First-principles data

C<sub>8</sub>H<sub>24</sub>Cu<sub>5</sub>N<sub>34</sub> in P-1
functional: hybrid DFT (HSE06)
calculated monolayer band gap: 2.48 eV

In<sub>4</sub>Se<sub>3</sub>S<sub>2</sub> (100) in C2/m, In-terminated, with Se beneath
functional: r²SCAN+rVV10
work function φ: 4.97 eV

D019 Fe<sub>3</sub>Sn (10-11), terminated by 2 Fe, with Sn beneath
functional: DFT (r2SCAN)
sphere-integrated magnetic moment of the topmost iron atoms: 2.92 μ_B

LiAlTe2 in I-42d, Mg on Al's site
functional: r²SCAN+rVV10 with HSE06 band edges
remark: further charges may be stable
spectral width of the emission at room temperature (e⁻ capture, initial q = 0): 0.34 eV

monoclinic BiMnO<sub>3</sub> in C2/c
functional: DFT (r2SCAN)
density of states at the Fermi level with spin-orbit coupling: 0.04 per eV per atom

C<sub>9</sub>H<sub>6</sub>CrO<sub>3</sub> in P2<sub>1</sub>/m, vacancy on the Cr sublattice (VCr)
functional: DD-RSH-CAM
(0/−1) thermodynamic transition level above the valence band edge: 1.94 eV
(0/−1) thermodynamic transition level below the conduction band edge: 3.98 eV
(−1/−2) thermodynamic transition level above the valence band edge: 4.64 eV
(−1/−2) thermodynamic transition level below the conduction band edge: 1.28 eV

CdZn3Te4 in P-43m, interstitial H
functional: hybrid DFT (HSE06)
(+1/−1) thermodynamic transition level above the valence band edge: 1.16 eV
(+1/−1) thermodynamic transition level below the conduction band edge: 0.88 eV

NaGaCr<sub>2</sub>O<sub>8</sub> (11-2) in C2/m, O-terminated, with O beneath
functional: DFT (r2SCAN)
position of filled surface states above the valence band edge: 0.27 eV
mean in-plane tensile surface stress: 0.4 N/m

C<sub>22</sub>H<sub>18</sub>CuLu<sub>2</sub>N<sub>2</sub>O<sub>18</sub> (001) in P-1, terminated by H (out of HO), with O (out of HO) and CO beneath, from the bulk band edges
functional: r²SCAN+rVV10
E<sub>vac</sub> − E<sub>VBM</sub>: 6.39 eV

Ca<sub>3</sub>Ti<sub>2</sub>O<sub>7</sub> in Cmc2<sub>1</sub>, Ti self-interstitial (Ti<sub>i</sub>)
functional: hybrid DFT (HSE06)
(+4/+3) thermodynamic transition level above the valence band edge: 4.01 eV
(+4/+3) thermodynamic transition level below the conduction band edge: 0.05 eV

wakefieldite (YVO<sub>4</sub>), vacancy on the vanadium sublattice (v<sub>V</sub>)
functional: r²SCAN with HSE06 band edges
remark: further charges may be stable
(−1/−3) thermodynamic transition level above the valence band edge: 3.77 eV
(−1/−3) thermodynamic transition level below the conduction band edge: 0.72 eV
(−3/−5) thermodynamic transition level above the valence band edge: 4.04 eV
(−3/−5) thermodynamic transition level below the conduction band edge: 0.45 eV

WSeS in P-6m2, F-on-Se substitution (FSe)
functional: hybrid DFT (HSE06)
remark: further charges may be stable
(+1/0) thermodynamic transition level above the valence band edge: 1.03 eV
(+1/0) thermodynamic transition level below the conduction band edge: 0.15 eV

ordered CuGaTe<sub>1.5</sub>Se<sub>0.5</sub> (001) in C2, Cu-terminated, with Te beneath, from the bulk band edges
functional: r²SCAN+rVV10
E<sub>vac</sub> − E<sub>VBM</sub>: 4.77 eV

orthorhombic Sc<sub>2</sub>W<sub>3</sub>O<sub>12</sub>, W self-interstitial (W<sub>i</sub>)
functional: r²SCAN with HSE06 band edges
remark: further charges may be stable
unpaired electron count at charge +6: 0.00
unpaired electron count at charge +5: 1
unpaired electron count at charge +3: 1
unpaired electron count at charge +2: 0.00
unpaired electron count at charge +1: 1
unpaired electron count at charge 0: 0.00

ZnCrN<sub>2</sub> in Pna2<sub>1</sub>, V<sub>Zn</sub> migration, path: the easiest
functional: r²SCAN on a learned potential's paths
migration energy: 0.96 eV

Mg<sub>2</sub>Ga<sub>2</sub>SeS<sub>4</sub> (0001) in P-3m1, S-terminated, with Ga beneath, from the bulk band edges
functional: r²SCAN+rVV10
conduction band minimum below the vacuum level: 4.19 eV